First-principles data

TiTaNbRu3 (Pmm2, orthorhombic) / GGA-PBEsol / longest Ta–neighbour distance in the first coordination sphere 3.264 Å
ordered K0.5Na0.5Ta0.5Nb0.5O3 (Pmmm, orthorhombic), (100) in-plane biaxial strain of -0.8% / GGA-PBEsol / longest Ta–neighbour distance in the first coordination sphere 1.989 Å / perpendicular strain ε⊥ along the (100) normal 0.280 %
Mg2ScTa (Pmm2, orthorhombic), (001) in-plane biaxial strain of -2% / GGA-PBEsol / longest Ta–neighbour distance in the first coordination sphere 3.118 Å / perpendicular strain ε⊥ along the (001) normal 2.475 %
ZrTaSi2 (Pmmm), at 12 GPa / GGA-PBE / longest Ta–neighbour distance in the first coordination sphere 2.627 Å / relative volume change -7.257 %